Simulation summary

Q: What does GGA-PBEsol give for Pb substituting for Ti (14-fold site) in Ti2Ni (Fd-3m) (1 in 16)?
A: The substitution energy is 0.1 eV.

Task: estimate the MS0 result for intermetallic Mg3Zn2(100) (Immm, No. 71) (slab thickness = 4.4 Å) (remark: doubtful).
Answer: density of states within about 0.2 eV of the Fermi level 0.398 states/eV per atom